Simulation summary

Calculations on Ge-doped β-Ga2O3 (C2/m, 1.67% of Ga sites substituted, 6.3×10²⁰ cm⁻³) (r2SCAN cell dimensions of the dopant-free crystal, periodic neutral dopants on 4-coordinate sites with O ligands, local point group m, spin-orbit effects excluded) with TASK on r2SCAN geometries (remark: not checked against measurements; another form is close in energy, and other methods may prefer it) yield a Fermi energy measured from the bottom of the conduction band of 0.764 eV.

With TASK on r2SCAN geometries, we obtain for tellurium-doped 3C-SiC (F-43m) with [Te_C] = 4.5×10²⁰ cm⁻³ (0.926% of that sublattice) (periodically repeated neutral dopants, lattice constants fixed at the undoped r2SCAN values, no SOC) (remark: not checked against measurements) an electron Fermi energy (EF − Ec) with the donors replaced by host atoms and their electrons compensated by jellium of 0.502 eV.